Simulation summary

r2SCAN+rVV10 predicts that LiAgPdI6 (C2) has a magnetic moment of 0.00 μB per atom. rev-vdW-DF2 predicts that orthorhombic AlOF (Pmmn, no. 59) has a volume of 10.2 Å³ per atom. DFT-PBEsol gives BiCrSiO5 (C2/c) a volume of 11.6 Å³ per atom. DFT (r2SCAN) predicts that LaEuNi4P4 (P4/mmm) has a density of 7.04 g/cm³, an energy above competing phases of 9 meV/atom, a cohesive energy of 4.84 eV/atom and a states at Fermi level of 0.54 per eV per atom. hybrid DFT (HSE06) gives cubic Cs2RbAlBr6 (Fm-3m, no. 225) a theoretical band gap of 4.67 eV. hybrid DFT (HSE06) predicts that monoclinic TiV2O7 (P21/m, no. 11) has a theoretical band gap of 3.55 eV. DFT (r2SCAN) gives RuIrF6 (R-3) a volume of 12.2 Å³ per atom. r2SCAN+rVV10 predicts that triclinic RbLiSb2O6 (P-1, no. 2) has a bulk modulus of 83 GPa. DFT (r2SCAN) gives Mn2Ir4AlSb (P4/mmm) a density of 14.60 g/cm³, a cohesive energy of 5.61 eV/atom and a states at Fermi level of 0.336 per eV per atom. DFT (r2SCAN) gives YAlSi (I41md) a shear modulus of 62 GPa and a Young's modulus of 151 GPa. hybrid DFT (HSE06) predicts that defect chalcopyrite HgAl2Te4 has a theoretical least direct gap of 1.96 eV. DFT-PBE gives orthorhombic PrFeB4 (Cmmm, no. 65) a bulk modulus of 185 GPa. r2SCANh gives NaRhGeO4 (P-6) a formation energy of -1.58 eV per atom. DFT-PBE gives KSb(AsO4)2 (P-3m1) a formation energy of -1.26 eV per atom. G0W0 with the Bethe-Salpeter equation (from r2SCAN) predicts that tetragonal NaLi2TaTe4 (P-42m, no. 111) (remark: estimated for the indirect exciton, with the direct one at 2.46 eV) has a theoretical optical gap by G0W0 and the Bethe-Salpeter equation of 2.20 eV. DFT-PBE predicts that orthorhombic GdFe4Ga2Al6 (Immm, no. 71) has a largest atomic moment of 7.02 μB, a magnetisation of 0.08 T, a size of the spin polarisation at Fermi level of 43 % and a lead of parallel spins over the best other order of -2 meV per magnetic atom.